{"formula": "LiTlSnBr6", "sg": "P-31c", "xc": "r2SCAN with spin–orbit coupling", "r2SCAN gap with SOC [eV]": 1.68}
{"formula": "Fe2BeP", "sg": "Fm-3m", "xc": "r2SCAN", "Fe 3d partial density of states at the Fermi level per eV per Fe atom": 1.13, "P 3p partial density of states at the Fermi level per eV per P atom": 0.057}
{"formula": "Fr2RbH3", "sg": "I4/mmm", "xc": "r2SCAN+rVV10", "average Bader charge of Fr [e]": 0.75, "average Bader charge of Rb [e]": 0.79, "average Bader charge of H [e]": -0.76}
{"formula": "HfNb2Ga", "sg": "Cmcm", "xc": "r2SCAN", "color coordinate L*": 81, "CIELAB a*": -2, "CIELAB b*": 8, "C*_ab": 8}
{"formula": "TiZn6", "sg": "R-3m", "xc": "r2SCAN", "titanium 3d occupation number per atom": 3.5, "Ti 3d-band center vs. E_F (occupied states) [eV]": -1.57, "zinc 3d occupation number per atom": 10, "Zn 3d-band center vs. E_F (occupied states) [eV]": -7.54}
{"formula": "Mo2MnFe5B2", "sg": "P4/mbm", "xc": "r2SCAN", "boron 2p occupation number per atom": 2.8, "B 2p-band center vs. E_F (occupied states) [eV]": -4.32}
{"formula": "PbCeTeO6", "sg": "P-31c", "xc": "r2SCAN", "E_hull [meV/atom]": 100, "cohesive energy E_c [eV atom⁻¹]": 4.84, "mass per unit volume [g cm⁻³]": 6.65, "heat of formation with spin-orbit effects included [eV atom⁻¹]": -1.889}
{"formula": "Sr2FeGeN", "sg": "P21/m", "xc": "r2SCAN", "ω_p [eV]": 2.33, "v_F,rms [×10⁵ m/s]": 5.33, "figure of merit ρ_0λ [×10⁻¹⁶ Ω m²]": 52.6, "smallest principal plasma frequency [eV]": 0.17, "max. plasma freq. [eV]": 4.02, "ρ × λ (best axis) [×10⁻¹⁶ Ω m²]": 17.9}
{"formula": "tin(II) oxysulfate", "sg": "P-421c", "xc": "r2SCAN shifted to the HSE06 gap", "direct absorption edge (α = 1 μm⁻¹) [eV]": 4.67, "theoretical onset–gap separation (E_onset − E_gap) [eV]": 0.09, "direct absorption edge (α = 10 μm⁻¹) [eV]": 4.81, "direct contribution to the absorption coefficient at 589 nm [per μm]": 0.00, "ideal solar cell efficiency for a 0.5 μm thick absorber with direct absorption only [%]": 0.0}
{"formula": "Rb3PuSb2Te6", "sg": "C2/m", "xc": "r2SCAN+rVV10", "formation enthalpy [eV atom⁻¹]": -0.89}
{"formula": "Ti4C2PS", "sg": "P-6m2", "xc": "r2SCAN", "⟨V_Bader⟩(Ti) [Å^3]": 8.7, "⟨V_Bader⟩(C) [Å^3]": 13.6, "⟨V_Bader⟩(P) [Å^3]": 19.5, "⟨V_Bader⟩(S) [Å^3]": 19.0}
{"formula": "BiMnNbO5", "sg": "P-1", "xc": "r2SCAN+U", "net spin moment [μB/atom]": 0.00}